crystal, symmetry, system, functional, remark, result
In1 Mg1 Zr2, #123, "lead substituting for magnesium, on 1 of 8 sublattice sites", DFT-HSE06, doubtful: it includes the strain energy of another functional's geometry, substitution energy E_sub -0.54 eV
Al1 Co2 Ru1, #225, -, PBEsol+SOC, -, calculated energy band gap 0.00 eV
Ba5 S3 Se1 Te1, #8, -, PET-OMAD-S (machine-learned potential), -, modulus of rigidity (Hill average) 21.55 GPa; isotropic Young's modulus in the Voigt–Reuss–Hill (VRH) scheme 54.75 GPa; highest zone-center phonon frequency of the computed cell 196.8 cm-1; ΔH_mix relative to Ba₅Se₄Te (I4/m) and Ba₅S₄Te (I4/m) 2.368 meV per atom; Voigt-Reuss-Hill Poisson ratio ν_VRH 0.270; longitudinal sound velocity vl (polycrystalline) 3.796 km s⁻¹
B1 C4 Cu1 N4, #215, "tantalum substituting for copper, on 1 of 4 sublattice sites", SCAN+rVV10, doubtful: it includes the strain energy of another functional's geometry, substitution energy E_sub 1.89 eV
(110) Ca1 S2 Y1 surface, #123, thickness t = 8.3 Å, DFT-r2SCAN, -, average nearest-neighbour interatomic distance 2.741 Å; film thickness measured between the outermost atomic centers 5.785 Å; separation of the closest pair of atoms 2.607 Å
Bi2 Cd1 K4, #166, "neutral cadmium vacancy defect, 28-atom host supercell, chemical potentials taken from the elemental phases", MACE-MPA-0 (machine-learned potential), -, E_form 0.55 eV
C7 Hf2 Nb1 Ta4, #107, -, PET-MAD-S 1.6 (machine-learned potential), -, ΔHf -0.85 eV atom⁻¹
Cs2KRhF6, Fm-3m, "(110) surface, 6.4 Å film", DFT-HSE06, -, average nearest-neighbour interatomic distance 2.220 Å; film thickness measured between the outermost atomic centers 5.362 Å; separation of the closest pair of atoms 1.950 Å
(11-20) Bi1 N1 Sr3 surface, #194, thickness t = 10.9 Å, HISS+SOC, -, ionization potential 2.57 eV
(010) Fe1 Ni6 Pd2 surface, #12, thickness t = 3.6 Å, DFT-r2SCAN, -, net magnetic moment μ 0.95 Bohr magnetons per atom
Nb3 Ni5 Sb5, #5, -, HISS+SOC, -, calculated energy band gap 0.72 eV
Hf3 Ru1 S1 Zr3, #1, -, DFT-r2SCAN, -, mean nearest-neighbour distance of Hf 2.529 Å
K4In4AsP3, P1, -, DFT-HSE06, -, calculated energy band gap 1.06 eV
S1 Sn1 Te1, #74, -, DFT-PBEsol, -, ΔHf -0.25 eV atom⁻¹
O4 Si1 W1, #119, -, DFT-PBEsol, doubtful: the cell and its end members may not have kept one structure, ΔH_mix relative to WO₂ (I41/amd) and SiO₂ (I41/amd) 258.6 meV per atom
CuAlF6, R-3, "(11-20) surface, 7.3 Å film", DFT-PBEsol, -, maximum local spin moment 1.035 μB